* Zr(NMe2)4 adsorbed on fluorinated α-Al2O3(0001), with 15.3 bridging F per nm², not dissociated, surface concentration 0.73E14 cm-2: rev-vdW-DF2//r2SCAN+rVV10 (remark: not checked against measurements) E$_{ads}$ (negative for stable adsorption) -0.47 eV
* Ta(OMe)5 adsorbed on α-cristobalite SiO2(101) with 4.9 single silanols per nm², not dissociated, surface concentration 0.61E14 cm-2: HSE06-D3//r2SCAN+rVV10 (remark: the same calculation in r2SCAN+rVV10 missed its lab check; counts from the monomer, though the vapour can be largely dimers) E$_{ads}$ (negative for stable adsorption) -1.38 eV
* H$_{2}$O adsorbed on Si(100)-(2×1) with one OH and one H per dimer, all OH on the same side of the row, not dissociated, surface concentration 0.85E14 cm-2: rev-vdW-DF2//r2SCAN+rVV10 (remark: not checked against measurements) E$_{ads}$ (negative for stable adsorption) -0.66 eV
* NMe3 adsorbed on fluorinated monoclinic HfO2(-111), with 18.3 F per nm², not dissociated, surface concentration 0.76E14 cm-2: HSE06-D3//r2SCAN+rVV10 (remark: not checked against measurements; the surface is metastable, as it has a lower form; a bond of the surface opens) E$_{ads}$ (negative for stable adsorption) -1.15 eV
* trifluoroacetylacetone (enol) adsorbed on bare Mo(110), not dissociated, surface concentration 0.89E14 cm-2: vdW-DF2 (remark: the same calculation in r2SCAN+rVV10 missed its lab check) E$_{ads}$ (negative for stable adsorption) -1.79 eV
* F adatom on Ru(0001) precovered with 9.8 NH per nm², slab area 1.02 × 10⁻¹⁴ cm² per cell: rev-vdW-DF2 (remark: this method missed its lab check on clean surfaces; the layer rearranges into a higher form than its reference, and a lower one may exist) adsorption energy (negative values indicate binding) -4.26 eV, ΔE$_{ads}$ relative to the clean surface (positive = weaker adsorption) 0.02 eV
* pyrrole adsorbed on β-Si3N4(0001) with 6.0 F and 6.0 NH per nm², not dissociated, surface concentration 0.67E14 cm-2: rev-vdW-DF2//r2SCAN+rVV10 (remark: not checked against measurements) E$_{ads}$ (negative for stable adsorption) -0.39 eV
* Mo(CO)6 adsorbed on fluorinated β-Ga2O3(010) with 2.9 terminal and 8.7 bridging F per nm², 0.73 intact molecules per nm²: HSE06-D3//r2SCAN+rVV10 (remark: not checked against measurements; the surface is metastable, as it has a lower form) E$_{ads}$ (negative for stable adsorption) -0.92 eV
* O$_{2}$ over fluorinated rutile TiO$_{2}$(110) bearing F at 5.2 nm⁻² in terminal and 5.2 nm⁻² in bridging sites, not dissociated, surface concentration 0.87E14 cm-2: rev-vdW-DF2//r2SCAN+rVV10 (remark: not checked against measurements; depends on the slab's thickness; the surface is metastable, as it has a lower form) E$_{ads}$ (negative for stable adsorption) -0.08 eV
* MgCp2 adsorbed on TiN(111), with a full layer of O in the places of the next N, and H on one O in three, coverage 1.08 per nm², intact: rev-vdW-DF2 (remark: not checked against measurements; an idealized termination) E$_{ads}$ (negative for stable adsorption) -0.63 eV
* WF$_{6}$ adsorbed on H-terminated 4H-SiC(0001), with one H on each top Si atom, not dissociated, surface concentration 1.02E14 cm-2: r2SCAN+rVV10 (remark: not checked against measurements) E$_{ads}$ (negative for stable adsorption) -0.22 eV
* CpH* on Ir(211): optB88-vdW//rev-vdW-DF2 (remark: the same calculation in rev-vdW-DF2 missed its lab check) adsorption energy (negative values indicate binding) -3.20 eV, ΔE$_{form}$ (ref. CH$_{4}$(g) and H$_{2}$(g)) 2.77 eV